| Formula | Space group | System | Method | Remark | Result |
|---|---|---|---|---|---|
| m-ZrO<sub>2</sub> (-101) slab in vacuum (P21/c, 8 cation layers) | - | +1.5% equibiaxial strain, adsorbate-free | r2SCAN+rVV10 | not checked against measurements | abs. IP polar displacement, cations vs. anions, film center 0.041 Å; absolute out-of-plane polar displacement of the cations with respect to the anions at mid-film 0.000 Å |
| SiCl<sub>4</sub> on clean Ge(100)-p(2×2) with buckled dimers | - | adsorbed as the whole molecule, 0.78 per square nanometre | RPA@PBEsol//r2SCAN+rVV10 | not checked against measurements; at best metastable, as a reacted form is lower in r2SCAN+rVV10 | binding energy to the surface (negative if bound) -0.36 eV |
| quartz (silicon(IV) oxide) | P3<sub>2</sub>21 | carbon interstitial, total spin moment of 0 μB in the +2 charge state and 1 μB in the +1 charge state | DD-r2SCAN | the same atoms are lower as another defect; one charge is never the lowest (negative U); the carrier changes its orbital on the way; one vibration describes it poorly; such barriers missed their lab check, and real ones can be far lower | classical hole-capture energy barrier from the crossing of the configuration-coordinate curves, initial charge +1 0.00 eV; E<sub>b</sub> (Marcus), hole capture, q = +1 0.09 eV |
| reaction Ru(Me-amd)2(CO)2(g) + 7/2 CH3OH(g) → Ru(s) + 11/2 CO(g) + 2 N2(g) + 8 CH4(g) | - | Me-amd: N,N'-dimethylacetamidinate | optB88-vdW//rev-vdW-DF2 | this method missed its lab check, putting depositions too far uphill | ΔE<sub>rxn</sub> (electronic) 0.86 eV; Gibbs free energy change at 200 °C for gaseous reactants and products each at 1 bar -7.35 eV; Gibbs free energy change at 300 °C for gaseous reactants and products each at 1 bar -8.84 eV; Gibbs free energy change at 400 °C for gaseous reactants and products each at 1 bar -10.31 eV |
| amorphous InGaZnO4 of low density (4.75 g/cm³) | - | O atom (bonded to 1 In and 2 Ga at 1.87 to 2.05 Å), defect-free, quenched sample 6 | LAK on r2SCAN geometries | such values missed their lab check; a learned potential made the glass | ¹⁷O QCC (C_Q) 6.29 MHz |
| WO3 | P21/c | interstitial Na | r2SCAN with HSE06 band edges | a lower state may be missing | highest stable charge q 1 e; lower limit of the stable charge states 0.00 e |
| SiH<sub>2</sub>N(CH<sub>3</sub>)<sub>2</sub>* → N(CH<sub>3</sub>)<sub>2</sub>* + SiH<sub>2</sub>* step on the Si-terminated ZrSi<sub>2</sub>(021) slab (bulk axes ordered c < a < b) | - | - | harmonic transition-state theory on rev-vdW-DF2 | this method missed its lab check on barriers | log10(k<sub>1</sub>/s⁻¹), forward step, T = 200 °C 7.6; log10(k<sub>1</sub>/s⁻¹), forward step, T = 300 °C 8.3; log10(k<sub>1</sub>/s⁻¹), forward step, T = 400 °C 8.8; log10 of the reverse rate constant in s⁻¹ at 300 °C, per site at unit coverages 3.9 |
| interstitial water molecule (undissociated or as an OH pair) in a-Ga<sub>2</sub>O<sub>3</sub> | - | at a site beside a void where it rests at charge 0 as a whole molecule, with O bonded to Ga at 2.20 Å | HSE06 | a learned potential made the glass; not checked against measurements, and a related check on crystals missed; one site in one model | energy change on splitting the molecule into two hydroxyl groups 0.14 eV |
| one Y atom on free-standing pristine monolayer 1T-SnS2 | - | at the transition state for passing through | r2SCAN+rVV10 | a lower path may be missing | distance from the sheet's mid-plane 1.22 Å; Bader effective charge of Y, positive for electron loss 1.95 e; shortest Y-S distance 2.57 Å; shortest Y-Sn distance 3.35 Å; energy cost of deforming the sheet 6.55 eV |
| polar orthorhombic (Pca21) HfO2 with Sc on 6.25% of the cation sites and compensating vacancies on 1.56% of the O sites | - | clamped to the polar phase's (001) plane at -3% biaxial strain, in its own lowest orientation, one quasi-random Hf30Sc2O63 cell | HSE06 on r2SCAN+rVV10 geometries | not checked against measurements | highest occupied level relative to that of the polar Pca2_1 film, aligned at the anions -0.16 eV; ΔE<sub>C</sub> relative to the polar Pca21 film (aligned at the anions) -0.07 eV |
| bcc Mo Σ5 (310)[001] symmetrical tilt grain boundary with In impurity | - | solute coverage of one atom per 0.78 nm² | r2SCAN | only its sign was checked against measurements | Rice-Wang strengthening energy per solute atom (positive = strengthening, negative = embrittling), solute in its most stable site on either fracture surface -2.17 eV; W<sub>sep</sub>(segregated) − W<sub>sep</sub>(clean), solute at the lowest-energy site on either fracture surface -0.44 J m⁻² |
| free-standing (001) slab of tetragonal (P42/nmc) Hf<sub>0.5</sub>Zr<sub>0.5</sub>O<sub>2</sub> with 2 cation layers | - | indices based on a 3.6 × 3.6 × 5.2 Å unit cell, Hf and Zr ordered on alternate planes, no adsorbates, symmetry fixed | r2SCAN+rVV10 | not checked against measurements; keeps its phase only while its symmetry is held; the k-mesh can miss a band edge | E<sub>vac</sub> − E<sub>CBM</sub>(bulk) averaged over both faces 2.67 eV |
| non-crystalline In-Zn oxide of metal composition In:Zn = 1:3 | - | In atom (bonded to 5 O; to 6 O without the defect; 2.75 Å from the defect) at interstitial H (charge -1; as H on metal; nearest metals Zn at 1.6 Å, Zn at 1.9 Å, In at 2.7 Å, Zn at 2.9 Å and Zn at 2.9 Å) | r2SCAN | not checked against measurements; a learned potential made the glass; usually not the lowest form at this charge; includes a lasting rearrangement of the glass; without the cell's charged background, about 0.2 eV higher per unit of positive charge; with the core hole its sign may differ | initial-state ΔBE(In 1s) vs. the In mean in the defect-free film 0.07 eV; In 1s binding energy shift in the initial-state approximation, relative to the same atom without the defect 0.08 eV |
| gaseous NbF3Cl2 | - | name: dichlorotrifluoroniobium | ωB97M-V without VV10//ωB97X-D3(BJ) | not checked against measurements | average static electronic dipole polarizability 10.6 Å^3 |
| dissociative (e,2e) reaction of gas-phase TaO leading to O⁺ and atomic Ta | - | - | CCSD(T)//ωB97X-D3(BJ) | not checked against measurements; some of this molecule's thresholds have a large triples correction; includes a large, rough spin-orbit shift; an atom's spin-orbit lowering may be too small | thermodynamic threshold energy at 0 K 21.49 eV |
| non-crystalline In-Ga oxide of metal composition In:Ga = 1:5 | - | O atom (neighbours Ga at 1.85 Å (which has 4 O), Ga at 1.99 Å (5 O), In at 2.15 Å (6 O); 2.32 Å from the defect) at interstitial H (charge -1; as H on metal; nearest metals Ga at 1.6 Å, Ga at 2.0 Å, Ga at 2.4 Å, In at 3.1 Å and Ga at 3.2 Å) | LAK ΔSCF on r2SCAN geometries | not checked against measurements; a learned potential made the glass; usually not the lowest form at this charge; without the cell's charged background, about 0.2 eV higher per unit of positive charge | O 1s binding energy relative to the average for oxygen in the defect-free film -1.23 eV |